Calculated properties

* CaRhGe₃ (space group I4mm, tetragonal), Mg substitutional on Ca, 1 out of 5: PET-OMAD-S (machine-learned potential) substitution energy E_sub 2.0 eV